| Formula | System | Theory | Remark | Quadrupole coupling C_Q of ¹⁷O [MHz] |
|---|---|---|---|---|
| InGaZnO4 quenched into the amorphous state at 270 K ps⁻¹ | O atom (bonded to 2 In, 1 Ga and 1 Zn; 3.64 Å from the defect) (the lower in coupling of 2 such) at interstitial H (charge -1; as a hydroxyl; nearest metals Zn at 2.5 Å, Ga at 2.8 Å, In at 2.9 Å, Zn at 3.0 Å and Ga at 3.1 Å) | HSE06 on r2SCAN geometries | such values missed their lab check; a learned potential made the glass; metals trap two of the electrons, and in HSE06 such forms are almost never as stable as charge +1; includes a lasting rearrangement of the glass | 2.43 |